First-principles data

r2SCAN+SOC predicts that Sc3Zn2In [P4/mmm] has a V/N of 19.7 A^3/atom.
r2SCAN gives Mn₆Fe₆CoNi₂ [Cm] (remark: doubtful: the cell isn't fully relaxed) a V/N of 12.6 A^3/atom.
PET-OMat-S (machine-learned potential) predicts that SnMoO₄ [I4₁md] (remark: not the ground state) has a V/N of 12.3 A^3/atom.
PBEsol predicts that Co2Si-type Pd₂Sn has a V/N of 16.4 A^3/atom.